Simulation summary

Task: estimate the HSE06 result for VNi5 (space group C2/m).
Answer: average volume per atom 10.7 Å³ per atom

Q: What does SevenNet-0 (machine-learned potential) give for RbPtO6Br (space group P312)?
A: The formation energy is -0.36 eV/atom.

Task: estimate the PET-OMat-S (machine-learned potential) result for ZnSnBi2 (space group I-42d).
Answer: average volume per atom 36.3 Å³ per atom

Q: What does r2SCAN give for MgZn5S2Se4 (space group Cm) (-0.5% uniaxial strain along [001])?
A: The lowest optical-branch frequency at the BZ center (negative for an imaginary mode) is 50.03 1/cm, the mean high-frequency relative permittivity is 5.652 and the directionally averaged long-wavelength refractive index is 2.377.

Task: estimate the HLE17 result for Ba2HgTe2F2 (space group P-4m2).
Answer: m_h* (harmonic average over directions) 0.824 m₀

Task: estimate the PBEsol result for Hf2PdSi2 (space group Immm).
Answer: average volume per atom 16.2 Å³ per atom

Q: What does HSE06 give for IrRhPt10 (space group C2/m)?
A: The density of electronic states g(E) within roughly 0.4 eV on either side of the Fermi level is 1.097 states/eV per atom and the highest Γ-point phonon frequency of the simulation cell is 208.1 1/cm.

Q: What does PBEsol give for Ga3BP3Bi (space group Amm2)?
A: The lowest optical-branch frequency at the BZ center (negative for an imaginary mode) is 62.37 1/cm.